Calculated properties

Q: What does ωB97X-D3(BJ) give for the gas-phase abstraction Ni(Me-amd)2 + CH3 → Ni(CH3NC(CH3)NCH2)(Me-amd) + CH4 (Me-amd: N,N'-dimethylacetamidinate)?
A: The C-H distance (reacting bond in the first reactant) is 1.11 Å, the C-H Mayer bond order (reacting bond in the first reactant) is 0.95, the Hirshfeld charge on the Ni in the first reactant is 0.18 e and the Hirshfeld charge on the C at the reaction site in the first reactant is -0.07 e.

Task: estimate the ωB97X-D3(BJ) result for the gas-phase abstraction Rh(Me-amd)(CO)2 + CH3 → Rh(CH3NC(CH2)NCH3)(CO)2 + CH4 (Me-amd: N,N'-dimethylacetamidinate).
Answer: C-H distance (reacting bond in the first reactant) 1.10 Å, C-H Mayer bond order (reacting bond in the first reactant) 0.94, Hirshfeld charge on the Rh in the first reactant 0.22 e and Hirshfeld charge on the C at the reaction site in the first reactant -0.10 e

Task: estimate the ωB97X-D3(BJ) result for the complex of Ga(C2H4)(C2H5)2 with NH3 produced in the gas-phase abstraction reaction between Ga(C2H5)3 and NH2 (spin doublet).
Answer: C-H distance (bond that the reaction breaks) 2.44 Å, C-H Mayer bond order (bond that the reaction breaks) 0.09, N-H distance (bond that the reaction forms) 1.02 Å and N-H Mayer bond order (bond that the reaction forms) 0.94